## Ge at the Σ13 (510)[001] symmetric tilt grain boundary in bcc Mo, substituting for Mo 1.3 Å from the boundary plane, one solute atom per 0.76 nm²
r2SCAN results
remark: this method missed its lab check
segregation energy from a substitutional site in bulk Mo (negative if bound): -1.00 eV